AlMe3 adsorbed on AlN(10-10), with one NH2 on each top Al and one H on each top N, molecular adsorbate, areal density 1.08 nm⁻²
functional: RPBE-D3//r2SCAN+rVV10
remark: not checked against measurements; counts from the monomer, though the vapour can be largely dimers
E_ads (negative for stable adsorption): -1.32 eV

Cu(acac)2 adsorbed on Al-terminated θ-CuAl2(001) precovered with 2.7 C2H5 per nm², 1.83 nm² cell, acac: acetylacetonate
functional: optB88-vdW//rev-vdW-DF2
remark: the same calculation in rev-vdW-DF2 missed its lab check on clean surfaces; the surface itself rearranges; a bond is so stretched that an adsorbate may be little more than its pieces; it may split as it lands
adsorption energy (negative values indicate binding): -4.85 eV
coverage-induced change in adsorption energy from the clean surface (positive if weaker): -0.13 eV

C2H2 on θ = 0.25 ML O (fcc hollows, 2×2) on Ir(111), molecular adsorbate, areal density 0.98 nm⁻²
functional: vdW-DF2
remark: not checked against measurements; a bond of the surface opens
E_ads (negative for stable adsorption): -1.80 eV

1-methoxy-2-methyl-2-propanol adsorbed on bare Cu(111), molecular adsorbate, areal density 1.14 nm⁻²
functional: rev-vdW-DF2
remark: the same calculation in r2SCAN+rVV10 missed its lab check
E_ads (negative for stable adsorption): -0.69 eV

dicobalt hexacarbonyl tert-butylacetylene adsorbed on bare Co(0001), molecular adsorbate, areal density 0.68 nm⁻²
functional: rev-vdW-DF2
remark: the same calculation in r2SCAN+rVV10 missed its lab check
E_ads (negative for stable adsorption): -4.49 eV

SiCl2 bound to hydroxylated monoclinic HfO2(-111), areal OH densities: terminal 2.3/nm², bridging 2.3/nm², molecular adsorbate, areal density 0.76 nm⁻²
functional: r2SCAN+rVV10
remark: not checked against measurements; at best metastable, as a reacted form is lower in r2SCAN+rVV10
E_ads (negative for stable adsorption): -1.73 eV

SiH2(NMe2)2 adsorbed on amorphous Al2O3 with 7.2 OH per nm², molecular adsorbate, areal density 0.90 nm⁻²
functional: rev-vdW-DF2//r2SCAN+rVV10
remark: not checked against measurements; one small patch, and a learned potential made the glass; the surface is metastable, as it has a lower form
E_ads (negative for stable adsorption): -1.24 eV

NH3/Pd(111), clean surface, molecular adsorbate, areal density 0.95 nm⁻²
functional: vdW-DF2
remark: the same calculation in r2SCAN+rVV10 missed its lab check
E_ads (negative for stable adsorption): -0.75 eV

adsorbed Cl2 on TMS-capped α-cristobalite SiO2(101), 2.4 O-TMS/nm² and 2.4 OH/nm², molecular adsorbate, areal density 0.61 nm⁻²
functional: ωB97M-V//r2SCAN+rVV10
remark: not checked against measurements; distant slab atoms move, so it may depend on the cell's size; one of several forms of this termination; at best metastable, as a reacted form is lower in r2SCAN+rVV10
E_ads (negative for stable adsorption): -0.37 eV

PhSH adsorbed on amorphous Si2N2O with 1.7 NH2, 3.4 OH and 3.4 NH per nm², molecular adsorbate, areal density 0.85 nm⁻²
functional: rev-vdW-DF2//r2SCAN+rVV10
remark: not checked against measurements; one small patch, and a learned potential made the glass; the surface is metastable, as it has a lower form
E_ads (negative for stable adsorption): -0.67 eV

EtOH adsorbed on Si(100)-(2×1), with one H on each dimer atom, molecular adsorbate, areal density 0.85 nm⁻²
functional: RPBE-D3//r2SCAN+rVV10
remark: not checked against measurements
E_ads (negative for stable adsorption): -0.26 eV

CH3CH(CH3)NCH2 adsorbed on Al/Ni-terminated NiAl(110)
functional: RPBE//rev-vdW-DF2
remark: the same calculation in rev-vdW-DF2 missed its lab check
adsorption energy (negative values indicate binding): 0.00 eV
formation energy relative to CH4(g), NH3(g) and H2(g): 4.74 eV

Al(Me-amd)(C2H5)2 surface species on Al/Co-terminated CoAl(110), Me-amd: N,N'-dimethylacetamidinate
functional: RPBE//rev-vdW-DF2
remark: the same calculation in rev-vdW-DF2 missed its lab check
adsorption energy (negative values indicate binding): 0.35 eV
E_form using solid Al and CH4, NH3 and H2 gases as references: 7.91 eV

acetic acid adsorbed on bare GaAs(110), coverage 0.74 per nm², intact
functional: ωB97M-V//r2SCAN+rVV10
remark: the same calculation in r2SCAN+rVV10 missed its lab check
E_ads (negative for stable adsorption): -1.10 eV

NH3 adsorbate on a distorted, bare cubic TaN(100) slab, molecular adsorbate, areal density 0.65 nm⁻²
functional: vdW-DF2
remark: the same calculation in r2SCAN+rVV10 missed its lab check; the thin slab distorts; the surface is metastable, as it has a lower form
E_ads (negative for stable adsorption): -1.17 eV

SiH2F2 adsorbate on a Ni/Si-terminated NiSi(010) slab (bulk axes b < a < c)
functional: RPBE//rev-vdW-DF2
remark: the same calculation in rev-vdW-DF2 missed its lab check
adsorption energy (negative values indicate binding): -0.21 eV
formation energy relative to HF(g), SiH4(g) and H2(g): -2.43 eV

BCl3 adsorbed on Si0.5Ge0.5(100) terminated by OH at every dimer Si and H at every dimer Ge, on alternating sides of the row, molecular adsorbate, areal density 0.82 nm⁻²
functional: ωB97M-V//r2SCAN+rVV10
remark: not checked against measurements; one random arrangement of the alloy
E_ads (negative for stable adsorption): -1.08 eV

HN(CH3)2 on MnP-type RhSi(011), Si-terminated, in the b < a < c axis setting
functional: optB88-vdW//rev-vdW-DF2
remark: the same calculation in rev-vdW-DF2 missed its lab check
adsorption energy (negative values indicate binding): -1.62 eV
formation energy relative to CH4(g), NH3(g) and H2(g): 0.26 eV

HMe-amd adsorbed on Al/Rh-terminated RhAl(110), HMe-amd: N,N'-dimethylacetamidine
functional: r2SCAN+rVV10//rev-vdW-DF2
remark: the same calculation in rev-vdW-DF2 missed its lab check
adsorption energy (negative values indicate binding): -1.56 eV
formation energy relative to CH4(g), NH3(g) and H2(g): 3.59 eV

Zr(NMe2)4 adsorbed on bare Ge(100), with buckled dimers (p(2×2)), molecular adsorbate, areal density 0.78 nm⁻²
functional: RPBE-D3//r2SCAN+rVV10
remark: the same calculation in r2SCAN+rVV10 missed its lab check
E_ads (negative for stable adsorption): -2.10 eV

SiMe3(OMe) adsorbed on bare β-Mo2N(001), molecular adsorbate, areal density 0.69 nm⁻²
functional: vdW-DF2
remark: the same calculation in r2SCAN+rVV10 missed its lab check; the surface is metastable, as it has a lower form
E_ads (negative for stable adsorption): -0.82 eV

CF4 on the (0001) face of β-Si3N4 with surface densities of 6.0 nm⁻² F and 6.0 nm⁻² NH, molecular adsorbate, areal density 0.67 nm⁻²
functional: rev-vdW-DF2//r2SCAN+rVV10
remark: not checked against measurements
E_ads (negative for stable adsorption): -0.19 eV

N2H4 on Mo(110) with 8.9 preadsorbed Cl atoms per nm², slab area 1.12 × 10⁻¹⁴ cm² per cell
functional: r2SCAN+rVV10//rev-vdW-DF2
remark: the same calculation in rev-vdW-DF2 missed its lab check on clean surfaces; the layer rearranges into a higher form than its reference, and a lower one may exist
adsorption energy (negative values indicate binding): -0.48 eV
coverage-induced change in adsorption energy from the clean surface (positive if weaker): 1.40 eV

Ru(acac)3 adsorbed on bare Ru(0001), molecular adsorbate, areal density 0.63 nm⁻²
functional: vdW-DF2
remark: the same calculation in r2SCAN+rVV10 missed its lab check; partly dissociated, with a bond stretched by over 18%
E_ads (negative for stable adsorption): -1.59 eV